DFT results

HSE06+BSE predicts that Ge2O3 in R-3 has a binding energy of the lowest direct exciton of 0.580 eV, an energy of the lowest bright exciton of 3.965 eV and a refractive index at 589 nm with excitons of 2.209.